c-Si, pair made of substitutional tellurium and substitutional selenium, charge 0, atom: Te with 3 Si at 2.57 Å and 1 Se at 3.26 Å, part of the defect by HSE06 ΔSCF on r2SCAN geometries (remark: such values missed their lab check, which had only other elements; one k-point can split like atoms by about 0.3 eV) → Te 3d binding energy minus that of tellurium substituting for silicon in charge state +2 -1.68 eV